{"formula": "CdMgSeTe", "sg": "P4/mmm", "xc": "PET-OMAD-S (machine-learned potential)", "lowest ω_opt(Γ) (< 0 if imaginary) [cm⁻¹]": 23.45}
{"formula": "wurtzite cadmium(II) sulfide", "xc": "DFT-PBE", "lowest ω_opt(Γ) (< 0 if imaginary) [cm⁻¹]": 43.65}
{"formula": "wurtzite zinc(II) sulfide", "sg": "P63mc, No. 186", "xc": "DFT-PBEsol", "lowest ω_opt(Γ) (< 0 if imaginary) [cm⁻¹]": 69.09, "average high-frequency dielectric constant": 5.991, "experiment": "ZnS (phase not stated): electronic permittivity = 5.2 (optical dielectric constant)"}
{"formula": "monoclinic sodium hydroxide", "sg": "P21/m, No. 11", "case": "uniaxially strained by -1.5% along [010]", "xc": "DFT-PBEsol", "lowest ω_opt(Γ) (< 0 if imaginary) [cm⁻¹]": -374.2}
{"formula": "BiTaSc2N4", "sg": "P-6m2, No. 187", "xc": "PET-MAD-S 1.6 (machine-learned potential)", "lowest ω_opt(Γ) (< 0 if imaginary) [cm⁻¹]": -31.83}
{"formula": "hcp elemental silver", "xc": "GFN1-xTB (tight binding)", "lowest ω_opt(Γ) (< 0 if imaginary) [cm⁻¹]": 65.93}
{"formula": "TaZrN2", "sg": "P-6m2, No. 187", "case": "uniaxially strained by -0.75% along [11-20]", "xc": "PET-MAD-S 1.6 (machine-learned potential)", "lowest ω_opt(Γ) (< 0 if imaginary) [cm⁻¹]": 154.4}
{"formula": "hexagonal tungsten carbide", "sg": "P-6m2, No. 187", "case": "+3.6% [1-100]/[11-20] shear strain", "xc": "DFT-PBEsol", "lowest ω_opt(Γ) (< 0 if imaginary) [cm⁻¹]": 590.0}
{"formula": "cubic perovskite BaMoO3", "sg": "Pm-3m", "xc": "DFT-PBE", "lowest ω_opt(Γ) (< 0 if imaginary) [cm⁻¹]": 131.7}
{"formula": "MoNbTaC3", "sg": "Imm2, No. 44", "xc": "PET-OMat-S (machine-learned potential)", "lowest ω_opt(Γ) (< 0 if imaginary) [cm⁻¹]": 82.18}
{"formula": "D022 VAl3", "sg": "I4/mmm", "case": "+3.6% biaxial strain in the (001) plane, other dimensions held", "xc": "DFT-PBEsol", "lowest ω_opt(Γ) (< 0 if imaginary) [cm⁻¹]": 202.0}
{"formula": "Zr2Hf4CP5", "sg": "Cm, No. 8", "xc": "MACE-MPA-0 (machine-learned potential)", "lowest ω_opt(Γ) (< 0 if imaginary) [cm⁻¹]": 44.63}
{"formula": "NiPtIr2Ge4", "sg": "Pm, No. 6", "xc": "PET-OMat-S (machine-learned potential)", "lowest ω_opt(Γ) (< 0 if imaginary) [cm⁻¹]": 71.30}
{"formula": "Li2TiWO6", "sg": "R3", "xc": "PET-OMAD-S (machine-learned potential)", "lowest ω_opt(Γ) (< 0 if imaginary) [cm⁻¹]": 158.1}
{"formula": "Ni7Co2Fe2Mn", "sg": "Pmmm, No. 47", "xc": "PET-OMat-S (machine-learned potential)", "lowest ω_opt(Γ) (< 0 if imaginary) [cm⁻¹]": 109.7}
{"formula": "Ga6Fe6Mg", "sg": "P6/mmm, No. 191", "xc": "MACE-MPA-0 (machine-learned potential)", "lowest ω_opt(Γ) (< 0 if imaginary) [cm⁻¹]": 74.36}
{"formula": "Ge15C", "sg": "Amm2, No. 38", "xc": "GFN1-xTB (tight binding)", "lowest ω_opt(Γ) (< 0 if imaginary) [cm⁻¹]": -117.7}
{"formula": "Ge3Sb4", "sg": "P31c, No. 159", "xc": "DFT-PBEsol", "lowest ω_opt(Γ) (< 0 if imaginary) [cm⁻¹]": 21.92}
{"formula": "TaNbC2", "sg": "P-6", "xc": "DFT-PBEsol", "lowest ω_opt(Γ) (< 0 if imaginary) [cm⁻¹]": 99.14}
{"formula": "wurtzite gallium(III) arsenide", "case": "uniaxially strained by -0.8% along [1-100]", "xc": "SevenNet-0 (machine-learned potential)", "lowest ω_opt(Γ) (< 0 if imaginary) [cm⁻¹]": 65.25}
{"formula": "Zn6MgO7", "sg": "C2/m, No. 12", "xc": "MACE-MPA-0 (machine-learned potential)", "lowest ω_opt(Γ) (< 0 if imaginary) [cm⁻¹]": 101.6}
{"formula": "GeSi9", "sg": "I-4, No. 82", "xc": "DFT-PBEsol", "lowest ω_opt(Γ) (< 0 if imaginary) [cm⁻¹]": 146.5}
{"formula": "Cu2Ir", "sg": "P-3m1, No. 164", "xc": "DFT-PBE", "lowest ω_opt(Γ) (< 0 if imaginary) [cm⁻¹]": 85.72}
{"formula": "cubic potassium calcium fluoride", "xc": "PBEsol+D3(BJ)", "lowest ω_opt(Γ) (< 0 if imaginary) [cm⁻¹]": -31.14, "average high-frequency dielectric constant": 2.094, "n_avg (long-wavelength limit, mean over directions)": 1.447, "birefringence n∥ − n⊥ relative to the optic axis": 0.000, "experiment": "KCaF3 (Pnma): refractive index = 1.388 (at 589 nm)"}
{"formula": "PtTiSi2", "sg": "Pmmm, No. 47", "xc": "DFT-PBEsol", "lowest ω_opt(Γ) (< 0 if imaginary) [cm⁻¹]": 51.47}
{"formula": "AgTa", "sg": "P4/nmm, No. 129", "case": "in the unit cell of ZrAg", "xc": "DFT-r2SCAN", "lowest ω_opt(Γ) (< 0 if imaginary) [cm⁻¹]": 85.44}
{"formula": "IrScSi3", "sg": "I4mm, No. 107", "xc": "SevenNet-0 (machine-learned potential)", "lowest ω_opt(Γ) (< 0 if imaginary) [cm⁻¹]": 78.90}
{"formula": "Hf2ZrSe6", "sg": "P-31m", "xc": "r2SCAN+rVV10", "lowest ω_opt(Γ) (< 0 if imaginary) [cm⁻¹]": 57.35}
{"formula": "Au2Ag", "sg": "Immm, No. 71", "case": "-4.5% (001) biaxial strain", "xc": "EAM (force field)", "lowest ω_opt(Γ) (< 0 if imaginary) [cm⁻¹]": 77.41}
{"formula": "Al2InSb3", "sg": "P3m1, No. 156", "case": "under 1.5 GPa pressure", "xc": "DFT-PBEsol", "lowest ω_opt(Γ) (< 0 if imaginary) [cm⁻¹]": 32.16}
{"formula": "AuHf2", "sg": "I4/mmm, No. 139", "case": "-0.75% (001) biaxial strain", "xc": "DFT-PBEsol", "lowest ω_opt(Γ) (< 0 if imaginary) [cm⁻¹]": 88.02}
{"formula": "Al3PAs2", "sg": "P3m1, No. 156", "xc": "PBE+D3(BJ)", "lowest ω_opt(Γ) (< 0 if imaginary) [cm⁻¹]": 67.31}